Simulation summary

TaSe2 [P-6m2], Pt at the Ta position (Pt_Ta) (site 3 of 3), 6.25% Pt substitution; r2SCAN (remark: doubtful: the cells may differ in a second way, such as a distortion that only some of them made, so their differences needn't come from the stated change); density of states within about 0.4 eV of the Fermi level 0.496 states/eV per atom
CsNaCd2Sb2 [P-3m1]; r2SCAN-L (remark: doubtful: it includes the strain energy of another functional's geometry); formation energy -0.5 eV/atom
Pt4Cu5 [I4/mmm]; EAM (force field); bulk modulus 181 GPa
A15 V3Ge [Pm-3n], In at the vanadium position (In_V), 1/24 substitution; PBEsol; substitution energy 1.4 eV
In2Ga4As3Sb3 [P31m], S at the As position (S_As), 1/9 substitution; HSE06; computed gap between filled and empty levels 0.000 eV
MnAu2Ga [Pmmm]; r2SCAN; lattice constant a 3.561 Å; lattice constant b 4.267 Å; lattice constant c 4.350 Å
Ta3NbW8 [Cm]; r2SCAN; volume 16 Å³/atom
BaCaSi [Pnma], (010) surface, 12.5 Å film; HSE06; computed band gap 0.6 eV
Ni6Sb [P4/mmm], neutral Ni vacancy (V_Ni) (site 2 of 3), calculated in a cell of 28 atoms; LDA; density of states within about 0.4 eV of the Fermi level 1.448 states/eV per atom; spin polarisation near the Fermi level -23.49 %; net spin moment of the cell 6.045 μB; largest spin moment on one atom 0.499 μB
Cs2CdS2 [Ibam], neutral S self-interstitial (S_i), calculated in a cell of 50 atoms; DD-r2SCANH; computed widest gap near the Fermi level 4.300 eV; computed gap between filled and empty levels 4.300 eV
Au7CuAl2 [I4/mmm], (100) slab, 4.1 Å thick layer; HSE06 (remark: doubtful: it includes the strain energy of another functional's geometry); surface energy 0.9 J/m2
Nb2W3MoC6 [Pmm2], neutral W vacancy (V_W) (site 3 of 3), 48-atom cell, μi = μi(pure element); N12 (remark: doubtful: it includes the strain energy of another functional's geometry); formation energy 6.3 eV
TiTaRu2 [Cmmm], neutral Ru vacancy (V_Ru) (8-fold site), calculated in a cell of 24 atoms; AM05; density of states within about 0.4 eV of the Fermi level 0.750 states/eV per atom
BaIrGa2 [P63/mmc]; SevenNet-l3i5 (machine-learned potential); formation energy -0.6 eV/atom
Au3Ag5In4 [P3m1], neutral antisite Ag on the In sublattice (Ag_In) (site 2 of 4), 48-atom cell, μi = μi(pure element); HSE06 (remark: doubtful: it includes the strain energy of another functional's geometry); formation energy -0.1 eV
HfZrTa4 [F-43m]; TASK; density of states within about 0.4 eV of the Fermi level 1.830 states/eV per atom